Calculated properties

amorphous SiO$_{2}$ with 4.1 OH/nm², reaction O-H* + RuO4 → O-RuO3(OH)* at a full inhibitor layer of pivalic acid (bound by tBuCOOH + OH* → C5H9O2* + H2O; 2.8 per nm²), less one molecule per cell,, lateral cell area 1.45 nm², under 10 Pa of gas by transition-state theory on HSE06-D3(BJ)//r2SCAN+rVV10 (remark: not checked against measurements; one patch of a glass that a learned potential made; the slab has a lower form; with estimated vibrations) => log10(k/s⁻¹) from the adsorbed state at 250 °C -2.2